DFT results

[DFT (PBEsol)] Ta₃W₂Mo₂ (P-1): heat of formation = -0.09 eV atom⁻¹